r2SCAN predicts that F in an interstitial site at the commensurate WSi₂(110)/TiN(111) interface, WSi₂ in its tetragonal form and TiN with N termination (1 solute per 0.71 nm², 4:9 surface unit cell match, twist angle 0.2°, TiN strain 1.2% and 0.4%) (remark: not checked against measurements; an idealized interface, with no sites tried inside the TiN) has a free-surface segregation energy from an interstitial site in bulk WSi₂ (negative if bound), solute on the WSi₂ fracture surface of -7.79 eV.